Calculated properties

compound, space group, functional, result
KRb4CuO2Se, "P4/mmm, no. 123", HSE06, ρ_calc 3.307 g cm⁻³; average distance from each atom to its closest neighbor 2.550 angstrom; a-axis length 5.610 angstrom; c 8.862 angstrom; Rb-site bond length averaged over the 2 nearest neighbours 2.829 angstrom
AgBTe2, "I-42d, no. 122", HSE06, ρ_calc 6.433 g cm⁻³; average distance from each atom to its closest neighbor 2.415 angstrom; a-axis length 6.100 angstrom; c 10.38 angstrom; average distance between Te and its 2 nearest neighbours 2.292 angstrom